DFT results

At the MS0 level, a (100)-oriented surface of Nb$_2$Se (space group No. 12) (13.9 Å thick) shows a vacuum work function of 3.89 eV.
At the DFT (r2SCAN) level, a (110)-oriented surface of Ti$_3$Cu$_2$ (space group No. 139) (6.5 Å thick) shows a vacuum work function of 4.35 eV.
At the r²SCAN-L level, an atomically thin sheet of TaSn$_3$S$_6$Se$_2$ (space group No. 6) (1 layer thick) (remark: doubtful) shows a vacuum work function of 5.31 eV.
At the r²SCAN+SOC level, a (10$\bar{1}$0)-oriented surface of La$_3$In$_2$Ga (space group No. 164) (14.1 Å thick) shows a vacuum work function of 3.03 eV.